Compound	Space group	Case	Functional	Remark	Result
trigonal NbRu3Al2	P-3m1, No. 164	-	r²SCAN	-	density of states within about 0.2 eV of the Fermi level 0.427 states/eV per atom; Drude plasma energy (mean over directions) 3.832 eV; Drude plasma energy (in the basal plane) 3.942 eV; Drude plasma energy (along c) 3.602 eV; resistivity times mean free path, ρλ (mean over directions) 15.50 10⁻¹⁶ Ω m²; resistivity times mean free path, ρλ (in the basal plane) 14.82 10⁻¹⁶ Ω m²
A15 niobium-three-tin	Pm-3n, No. 223	-	rVV10	-	density of states within about 0.2 eV of the Fermi level 1.456 states/eV per atom
hexagonal palladium monosulfide	P63/mmc, No. 194	in the unit cell of NiS	PBE	-	density of states within about 0.2 eV of the Fermi level 0.391 states/eV per atom; mean Fermi velocity 4.520 10⁵ m/s
Sn	P63/mmc	-	r2SCAN+D3(BJ)	-	density of states within about 0.2 eV of the Fermi level 0.025 states/eV per atom
RuNiSi2	P4/mmm	-	PBEsol	-	density of states within about 0.2 eV of the Fermi level 0.345 states/eV per atom; mean Fermi velocity 4.761 10⁵ m/s; shear modulus (Hill average) 80.46 GPa; Young's modulus (Hill average) 216.8 GPa; elastic constant C11 351.1 GPa; elastic constant C12 174.4 GPa
CaCu5	P6/mmm	-	WC	-	density of states within about 0.2 eV of the Fermi level 0.421 states/eV per atom
hexagonal HfMo3N4	P-6m2, No. 187	-	PBEsol	-	density of states within about 0.2 eV of the Fermi level 0.503 states/eV per atom; shear modulus (Hill average) 136.2 GPa; Young's modulus (Hill average) 360.0 GPa; elastic constant C11 560.8 GPa; elastic constant C12 231.6 GPa; elastic constant C13 225.0 GPa
trigonal Zr2VCN2	P-3m1, No. 164	-	r²SCAN	doubtful	density of states within about 0.2 eV of the Fermi level 0.438 states/eV per atom; Drude plasma energy (mean over directions) 4.086 eV; Drude plasma energy (in the basal plane) 4.160 eV; Drude plasma energy (along c) 3.934 eV; resistivity times mean free path, ρλ (mean over directions) 13.98 10⁻¹⁶ Ω m²; resistivity times mean free path, ρλ (in the basal plane) 12.03 10⁻¹⁶ Ω m²